First-principles data

## Co2ZrO4 [I4_1/a, no. 88]
r2SCAN results
maximum altermagnetic spin splitting: 0.51 eV
average altermagnetic (AM) splitting of opposite-spin bands: 0.119 eV
energy gain of the most stable altermagnetic configuration over the lowest non-altermagnetic one: 18.3 meV per magnetic atom

## CuVMoI6 [Fdd2, no. 43]
r²SCAN+U+rVV10 results
maximum altermagnetic spin splitting: 0.14 eV
average altermagnetic (AM) splitting of opposite-spin bands: 0.023 eV
energy gain of the most stable altermagnetic configuration over the lowest non-altermagnetic one: 0.7 meV per magnetic atom

## Co2O(AsO4) [C2/c, no. 15]
r²SCAN+U results
maximum altermagnetic spin splitting: 0.32 eV
average altermagnetic (AM) splitting of opposite-spin bands: 0.066 eV
energy gain of the most stable altermagnetic configuration over the lowest non-altermagnetic one: 17.1 meV per magnetic atom

## TiTcO4 [I4_1md, no. 109]
r2SCAN results
maximum altermagnetic spin splitting: 0.63 eV
average altermagnetic (AM) splitting of opposite-spin bands: 0.138 eV
energy gain of the most stable altermagnetic configuration over the lowest non-altermagnetic one: 3.9 meV per magnetic atom

## ramsdellite manganese dioxide
r²SCAN+U results
maximum altermagnetic spin splitting: 0.23 eV
average altermagnetic (AM) splitting of opposite-spin bands: 0.028 eV
energy gain of the most stable altermagnetic configuration over the lowest non-altermagnetic one: 7.1 meV per magnetic atom

## FeTiO3F [Cc, no. 9]
r²SCAN+U results
maximum altermagnetic spin splitting: 0.68 eV
average altermagnetic (AM) splitting of opposite-spin bands: 0.117 eV
energy gain of the most stable altermagnetic configuration over the lowest non-altermagnetic one: 17.9 meV per magnetic atom

## Fe2O3 [Cmc21]
r²SCAN+U results
maximum altermagnetic spin splitting: 0.18 eV
average altermagnetic (AM) splitting of opposite-spin bands: 0.027 eV
energy gain of the most stable altermagnetic configuration over the lowest non-altermagnetic one: 4.5 meV per magnetic atom